{"formula": "initially bare Mo(110), then modified (added F: 10.7 per nm²)", "case": "recoil ejection of F from the surface, kick along the outward normal to the F atom, which has 2 F-Mo bonds to the surface and is outermost, 0.84 nm² cell at 0 K", "xc": "r²SCAN molecular dynamics", "remark": "this method missed its lab check on differences between elements' cohesive energies; from the kinematics of one elastic head-on hit from behind, so not a sputtering threshold", "minimum He ion energy to give the threshold recoil [eV]": 9.32, "minimum Ne ion energy to give the threshold recoil [eV]": 5.37, "minimum Ar ion energy to give the threshold recoil [eV]": 6.14, "minimum Kr ion energy to give the threshold recoil [eV]": 8.90, "minimum Xe ion energy to give the threshold recoil [eV]": 12.1, "minimum electron energy to give the threshold recoil [keV]": 44.5}
{"formula": "4H-SiC(0001), with one OH on each top Si atom", "case": "recoil ejection of H from the surface, T = 0 K, cell area A = 0.98 nm², outward recoil ⊥ surface, outermost H bound to 1 surface O", "xc": "r²SCAN molecular dynamics", "remark": "not checked against measurements; from the kinematics of one elastic head-on hit from behind, so not a sputtering threshold", "minimum He ion energy to give the threshold recoil [eV]": 9.42, "minimum Ne ion energy to give the threshold recoil [eV]": 33.4, "minimum Ar ion energy to give the threshold recoil [eV]": 63.1, "minimum Kr ion energy to give the threshold recoil [eV]": 129, "minimum Xe ion energy to give the threshold recoil [eV]": 200, "minimum electron energy to give the threshold recoil [keV]": 2.78}
{"formula": "surface obtained by adding 4.4 F atoms per nm² to bare Al(110)", "case": "recoil ejection of F from the surface, T = 0 K, cell area A = 0.90 nm², outward recoil ⊥ surface, outermost F bound to 1 surface Al", "xc": "r²SCAN molecular dynamics", "remark": "this method missed its lab check on differences between elements' cohesive energies; from the kinematics of one elastic head-on hit from behind, so not a sputtering threshold", "minimum He ion energy to give the threshold recoil [eV]": 14.5, "minimum Ne ion energy to give the threshold recoil [eV]": 8.35, "minimum Ar ion energy to give the threshold recoil [eV]": 9.55, "minimum Kr ion energy to give the threshold recoil [eV]": 13.8, "minimum Xe ion energy to give the threshold recoil [eV]": 18.9, "minimum electron energy to give the threshold recoil [keV]": 67.7}